Calculated properties

At the r2SCAN meta-GGA level, a vanadium dopant on a Ti site in rhombohedral TiTaCN (No. 160) (1 in 13) shows a substitution energy of 1.43 eV. According to GGA-PBEsol, a Sb dopant on a Ge site (SbGe) (4-fold site) in rhombohedral GeSi2N4 (No. 160) (1 in 4) (remark: doubtful: it includes the strain energy of another functional's geometry) has a substitution energy of 3.94 eV.